First-principles data

CH3C(CH2)OH(ads) → CH3C(CH)OH(ads) + H(ads) on the Ru(10-15) surface by harmonic transition-state theory on RPBE//rev-vdW-DF2 -> log10 of the forward rate constant in s⁻¹ (200 °C) 7.7, log10 of the forward rate constant in s⁻¹ (300 °C) 8.6, log10 of the forward rate constant in s⁻¹ (400 °C) 9.2, log10 of the backward rate constant in s⁻¹ (300 °C, per site at unit coverages) 7.0, log10 of the reaction probability per collision from the gas (300 °C) -1.8